crystal	functional	minimum interfacial distance [angstrom]	interfacial dipole energy [eV]
hexagonal SrPd<sub>5</sub>(10-10) on a tetragonal BaTiO<sub>3</sub>(100) substrate, lattice match 2	r2SCAN+rVV10	2.13	-1.29
fcc Cu(100) on a γ-Sr<sub>2</sub>GeSe<sub>4</sub>(010) substrate	r2SCAN+rVV10	2.44	1.68
cubic TaN(100) on a kesterite-type Cu<sub>2</sub>ZnGeTe<sub>4</sub>(001) substrate	r2SCAN+rVV10	2.06	-1.20
monoclinic TiO(20-1) on a tetragonal PbTiO<sub>3</sub>(100) substrate	r2SCAN+rVV10	1.99	-0.788
3C-Ag(110) on a cubic antiperovskite Ca<sub>3</sub>PN(110) substrate	r2SCAN+rVV10	2.12	2.26
face-centered cubic Pd(111) on a rhombohedral InSe(0001) substrate	r2SCAN+rVV10	2.44	0.640
hexagonal Co(0001) on a hexagonal ZnO(0001)A substrate	r2SCAN+rVV10	1.91	-0.341
monoclinic Ni<sub>5</sub>Ge<sub>3</sub>(001) on a cubic BP(111)B substrate	r2SCAN+rVV10	1.94	-0.557
orthorhombic FeAl<sub>6</sub>(001) on an orthorhombic Bi<sub>2</sub>O<sub>2</sub>S(110) substrate	r2SCAN+rVV10	1.76	0.843
face-centered cubic Pd(100) on a cubic SrO(100) substrate	r2SCAN+rVV10	2.32	2.71
monoclinic NbSb<sub>2</sub>(20-1) on a trigonal SrMg<sub>2</sub>N<sub>2</sub>(10-11) substrate	r2SCAN+rVV10	2.24	2.43
I4/mmm TiGa3(001) on P63/mmc WS2(0001)	r2SCAN+rVV10	2.51	-0.252